DFT results

Task: estimate the r²SCAN result for P_N at a perfect a-type screw dislocation in the basal plane in gallium nitride (space group P63mc) (Burgers vector 1/3⟨11-20⟩, line along ⟨11-20⟩, core structure: shuffle set, in the middle of a six-membered ring, one defect per 12.7 Å of line).
Answer: d_NN(P) at the dislocation core, q = 0 2.26 angstrom, Löwdin atomic charge of P at the dislocation core (defect charge state 0) -0.22 e, distance of the lowest-energy site from the dislocation core centre, charge state 0 1.4 angstrom and excess Voronoi cell volume in the defect-free core at its preferred segregation site (charge state 0) 3.2 %